Computed values

We ran rev-vdW-DF2 on the conversion of adsorbed Al(CH₃)₂ClF and adsorbed TiF₃ into adsorbed Ti(CH₃)F₃ and adsorbed Al(CH₃)ClF on Al-terminated Al₃Ti(110) and found that its Al-C bond length in the transition state (breaking bond) is 3.15 Å, its r(C···Ti) of the newly forming bond in the transition structure is 2.16 Å, its abs(ν_imag) at the TS, rigid slab is 102 cm-1, its net Bader charge on the adsorbate in the activated complex is -1.79 e and its ZPE correction to E_a,fwd is -0.01 eV.

When the reaction AlH(CH3)Cl* → AlHCl* + CH3* on Al-terminated Al3Ta(110) is calculated with rev-vdW-DF2, the Al-C bond length in the transition state (breaking bond) is 2.67 Å, the abs(ν_imag) at the TS, rigid slab is 57 cm-1, the net Bader charge on the adsorbate in the activated complex is -0.98 e and the ZPE correction to E_a,fwd is -0.03 eV.

We ran rev-vdW-DF2 on the reaction Al(EtCp)(CH3)2* → Al(EtCp)(CH3)* + CH3* on Al/Ir-terminated IrAl(110) and found that its Al-C bond length in the transition state (breaking bond) is 3.58 Å, its abs(ν_imag) at the TS, rigid slab is 95 cm-1, its net Bader charge on the adsorbate in the activated complex is -0.10 e and its ZPE correction to E_a,fwd is -0.06 eV.

We ran rev-vdW-DF2 on the reaction AlCpI* → AlI* + (Cp)* on Al/Co-terminated CoAl(110) (remark: the program warned about an electronic state) and found that its Al-C bond length in the transition state (breaking bond) is 3.14 Å, its abs(ν_imag) at the TS, rigid slab is 108 cm-1, its net Bader charge on the adsorbate in the activated complex is -0.21 e and its ZPE correction to E_a,fwd is -0.02 eV.

We ran rev-vdW-DF2 on the reaction Al(CH3)* → Al* + CH3* on Al-terminated θ-CuAl2(001) and found that its Al-C bond length in the transition state (breaking bond) is 2.38 Å, its abs(ν_imag) at the TS, rigid slab is 45 cm-1, its net Bader charge on the adsorbate in the activated complex is -0.35 e and its ZPE correction to E_a,fwd is -0.03 eV.

We ran rev-vdW-DF2 on the reaction Al(C2H5)2(acac)* → Al(C2H5)(acac)* + C2H5* on Al/Rh-terminated RhAl(110) (acac: acetylacetonate) (remark: DFT didn't follow the whole path) and found that its Al-C bond length in the transition state (breaking bond) is 2.12 Å, its abs(ν_imag) at the TS, rigid slab is 52 cm-1, its net Bader charge on the adsorbate in the activated complex is -1.02 e and its ZPE correction to E_a,fwd is 0.02 eV.

When the reaction Al(acac)(CH3)2* → Al(acac)(CH3)* + CH3* on Mo(111) (acac: acetylacetonate) is calculated with rev-vdW-DF2, the Al-C bond length in the transition state (breaking bond) is 3.58 Å, the abs(ν_imag) at the TS, rigid slab is 112 cm-1, the net Bader charge on the adsorbate in the activated complex is -0.83 e and the ZPE correction to E_a,fwd is -0.01 eV.

When the reaction Al(CH3CH(CH2)CH3)3Br* + TiBr3* → Al(CH3CH(CH2)CH3)2Br* + Ti(CH3CH(CH2)CH3)Br3* on Al-terminated γ-TiAl(110) is calculated with rev-vdW-DF2, the Al-C bond length in the transition state (breaking bond) is 3.02 Å, the r(C···Ti) of the newly forming bond in the transition structure is 3.27 Å, the abs(ν_imag) at the TS, rigid slab is 51 cm-1, the net Bader charge on the adsorbate in the activated complex is -1.83 e and the ZPE correction to E_a,fwd is 0.02 eV.